crystal, symmetry, case, method, heat-carrier mean free path (median) [nm], median group speed of heat-conducting phonon modes [km/s], median relaxation time τ of the heat carriers [ps]
rhombohedral In2AlCrO6, R3, at 300 K, r2SCAN+U, 120, 3.7, 27